DFT results

crystal & space group & system & method & remark & result & observed \\
\hline
Mg$_{3}$ZnS$_{4}$ & C2/m & +2.4% biaxial strain in the (010) plane & LDA & - & harmonic mean of the directional hole effective masses 0.663 mₑ & - \\
CsLuC$_{2}$O$_{6}$ & C2/c & -2% uniaxial strain along [100] & PBEsol & doubtful & harmonic mean of the directional hole effective masses 2.566 mₑ & - \\
Ba$_{2}$SrTi$_{3}$O$_{9}$ & Cmmm & at 20 GPa & PW91 & doubtful & harmonic mean of the directional hole effective masses 1.080 mₑ & - \\
Al$_{2}$SeS & Pmn2$_{1}$ & - & RPBE & - & harmonic mean of the directional hole effective masses 0.781 mₑ & - \\
Sr2HfTiO6 & P4/mmm & - & PBEsol & doubtful & harmonic mean of the directional hole effective masses 1.375 mₑ & - \\
spinel nickel orthogermanate & - & +0.75% biaxial strain in the (001) plane & PBEsol & - & harmonic mean of the directional hole effective masses 1.631 mₑ; maximum spin magnetic moment on a single atom 1.539 Bohr magnetons; strain energy 0.960 meV per atom; average of the two in-plane principal stresses (tension taken as positive) 2.174 GPa & unstrained Ni2GeO4 (cubic, Fd-3m): ordered moment = 2.2 μB (for Ni, 4.2 K) \\
antimony sesquioxide & Fd$\bar{3}$m & - & rev-vdW-DF2 & - & harmonic mean of the directional hole effective masses 2.237 mₑ & - \\
HgZnS$_{2}$ & P6$_{3}$mc & - & PBEsol+D3(BJ)+U & - & harmonic mean of the directional hole effective masses 0.177 mₑ & - \\
InGaSe$_{2}$ & R3m & - & PBE+D3(BJ) & - & harmonic mean of the directional hole effective masses 0.120 mₑ; Voigt–Reuss–Hill shear modulus 17.29 GPa; Hill Young's modulus E$_{H}$ 43.17 GPa; elastic stiffness c11 75.04 GPa; elastic stiffness c12 21.73 GPa & - \\
Mg3Zn2O5 & C2/m & +1.6% biaxial strain in the (001) plane & GLLB-SC & doubtful & harmonic mean of the directional hole effective masses 1.102 mₑ & - \\
YSc$_{2}$InN$_{4}$ & I$\bar{4}$m2 & - & PBEsol & - & harmonic mean of the directional hole effective masses 0.392 mₑ; Voigt–Reuss–Hill shear modulus 125.8 GPa; Hill Young's modulus E$_{H}$ 308.5 GPa; elastic stiffness c11 338.8 GPa; elastic stiffness c12 109.3 GPa & - \\
ZrSiC2 & P63mc & - & r2SCAN & - & harmonic mean of the directional hole effective masses 0.719 mₑ & - \\
Lu2YSc3O9 & P3m1 & - & AM05 & - & harmonic mean of the directional hole effective masses 0.914 mₑ & - \\
Y$_{3}$In$_{5}$N$_{8}$ & Cmm2 & - & rVV10 & doubtful & harmonic mean of the directional hole effective masses 0.534 mₑ & - \\
Sc$_{2}$GeHfO$_{7}$ & Cm & - & vdW-DF-cx & doubtful & harmonic mean of the directional hole effective masses 3.032 mₑ & - \\
cadmium(II) telluride & - & -1.2% uniaxial strain along [110] & PBE & - & harmonic mean of the directional hole effective masses 0.152 mₑ; strain energy 0.684 meV per atom; σ$_{uniaxial}$ (tensile > 0) -0.470 GPa & unstrained CdTe (F-43m): hole mass = 0.72 m_e \\
Mg$_{2}$SnSiN$_{4}$ & I$\bar{4}$ & - & PBE+D3(BJ) & - & harmonic mean of the directional hole effective masses 1.087 mₑ & - \\
SnGeSi2O8 & Pmmm & - & r2SCAN & - & harmonic mean of the directional hole effective masses 1.497 mₑ & - \\
2H-MoTe2 & P63/mmc & +1.2% uniaxial strain along [1-100] & vdW-DF-cx & - & harmonic mean of the directional hole effective masses 1.290 mₑ; strain energy 1.535 meV per atom; σ$_{uniaxial}$ (tensile > 0) 1.513 GPa & - \\
W$_{3}$MoS$_{8}$ & P$\bar{6}$m2 & +1.5% biaxial strain in the (0001) plane & GFN1-xTB (tight binding) & - & harmonic mean of the directional hole effective masses 0.653 mₑ; strain energy 5.363 meV per atom; average of the two in-plane principal stresses (tension taken as positive) 3.232 GPa & - \\
AlB$_{7}$N$_{8}$ & Imm2 & - & GFN1-xTB (tight binding) & doubtful: it relaxed to a cell whose proportions differ from the given one's by over 8% & harmonic mean of the directional hole effective masses 1.522 mₑ & - \\
Sb$_{2}$SeTe$_{2}$ & - & two-dimensional crystal & PBEsol & - & harmonic mean of the directional hole effective masses 0.332 mₑ & - \\
elemental selenium & P3$_{1}$21 & - & PBE+D3(BJ) & - & harmonic mean of the directional hole effective masses 0.234 mₑ & hole mass = 1.4 m_e (trigonal, density-of-states) \\
Sb$_{4}$S$_{3}$Te$_{3}$ & - & two-dimensional crystal, +0.5% biaxial strain in its plane & PBE+D3(BJ) & doubtful & harmonic mean of the directional hole effective masses 0.422 mₑ & - \\
Ag$_{3}$AsO$_{3}$ & R3c & +2% biaxial strain in the (0001) plane & AM05 & - & harmonic mean of the directional hole effective masses 1.170 mₑ & - \\
ScGa$_{2}$PO$_{7}$ & Cm & +1.5% uniaxial strain along [010] & LDA & doubtful & harmonic mean of the directional hole effective masses 3.889 mₑ & - \\
β-Ge3N4 & P63/m & - & PBE & doubtful & harmonic mean of the directional hole effective masses 6.364 mₑ & - \\
CuAsCl$_{4}$ & C2/m & - & LDA & doubtful: the gap is so narrow that the bands may be inverted & harmonic mean of the directional hole effective masses 1.660 mₑ & - \\
Mg4As2O9 & P-3 & at 6 GPa & r2SCAN & doubtful & harmonic mean of the directional hole effective masses 2.368 mₑ & - \\
Li$_{2}$GeTeO$_{6}$ & R3 & - & PBE+D3(BJ) & - & harmonic mean of the directional hole effective masses 2.055 mₑ & - \\
Zr$_{2}$PtNiGe$_{2}$ & P$\bar{4}$m2 & on the lattice of Ti2PtNiGe2 & PBEsol & - & harmonic mean of the directional hole effective masses 0.485 mₑ & - \\
Cu3NbSe3S & R3m & +2% biaxial strain in the (11-20) plane & RPBE & - & harmonic mean of the directional hole effective masses 0.672 mₑ & - \\